| Formula | Space group | Method | Remark | Enthalpy of formation [eV atom⁻¹] |
|---|---|---|---|---|
| BaSbO₃ | #12 | rSCAN | - | -2.28 |
| Fe5Te4 | I4/m | DFT-r2SCAN | doubtful: it includes the strain energy of another functional's geometry | -0.02 |